DFT-PBEsol gives cubic TiH$_2$ a formation energy of -0.59 eV per atom. When it is measured, the formation enthalpy is -144 kJ/mol (cubic, 298 K).
DFT (LDA) gives monoclinic SnCdO$_2$ in Cm a formation energy of -1.13 eV per atom.
PET-OMAD-S (machine-learned potential) predicts that monoclinic Sc$_3$B$_2$N$_5$ in C2/m has a formation energy of -0.86 eV per atom.
rev-vdW-DF2 gives monoclinic MnSbTe$_3$ in C2/m a formation energy of -0.05 eV per atom.
PET-OMat-S (machine-learned potential) gives orthorhombic TiNiAl$_2$ in Pmc2$_1$ a formation energy of -0.35 eV per atom.
MACE-MPA-0 (machine-learned potential) gives orthorhombic-I HfO$_2$ a formation energy of -3.73 eV per atom. In the lab, HfO2 (monoclinic, P21/c) shows a formation enthalpy of -1144.7 kJ/mol (298 K).
DFT-PBEsol predicts that tetragonal Sr$_2$BiTaO$_6$ in P4/mmm has a formation energy of -2.39 eV per atom.
DFT (LDA) gives tetragonal Fe$_4$Co$_3$Ni in P4/mmm (remark: doubtful: it includes the strain energy of another functional's geometry) a formation energy of 0.05 eV per atom.